## amorphous InGaZnO4 with a low mass density of 4.75 g cm⁻³, O atom (neighbours Zn at 1.95 Å (which has 4 O), In at 2.09 Å (5 O), In at 2.09 Å (3 O); 3.78 Å from the defect) at an O vacancy holding one H (charge 0; as H on metal; the missing O was bonded to 2 In and 1 Ga; nearest metals Ga at 1.7 Å, In at 1.9 Å, Ga at 3.3 Å, In at 3.4 Å and Zn at 3.7 Å)
HSE06 on r²SCAN geometries results
remark: not checked against measurements; a learned potential made the glass; this form is never the stable one in HSE06
isotropic ¹⁷O hyperfine coupling: -85.0 MHz
principal ¹⁷O hyperfine value (smallest in size): -73.0 MHz
principal ¹⁷O hyperfine value (middle in size): -74.0 MHz
principal ¹⁷O hyperfine value (largest in size): -108 MHz